First-principles data

hexagonal yttrium sesquioxide (P-3m1) by r²SCAN -> lattice constant a 3.656 Å, lattice constant c 5.846 Å
monoclinic NbPbSn (Cc) by r²SCAN -> formation energy 0.0 eV/atom
tetragonal TiZnZr4 (P4/mmm) by r²SCAN -> density of states within about 0.2 eV of the Fermi level 1.229 states/eV per atom
hexagonal GeSn (P63mc), (10-10)-oriented surface, 11.2 Å thick hydrogen-passivated film by r²SCAN -> ionization potential 4.6 eV
tetragonal Ag3Cl4Li (I-42m), S_Cl, doped with 6.25% sulfur by optB88-vdW (remark: doubtful) -> net spin moment of the cell 0.332 μB, largest spin moment on one atom 0.115 μB
orthorhombic Rh2Sb (Pnma), (100)-oriented surface, d_slab = 8.5 Å by rev-vdW-DF2 -> work function 4.2 eV
tetragonal Ag2CaGeSi (I4mm) by PBEsol -> lattice constant a 4.251 Å, lattice constant c 10.60 Å, density 6.183 g/cm³, mean distance to the nearest neighbour 2.597 Å, shortest distance between two atoms 2.340 Å
hexagonal aluminium diboride (P6/mmm), Cu_Al, 1 in every 8 substituted by SCAN -> density of states within about 0.4 eV of the Fermi level 0.122 states/eV per atom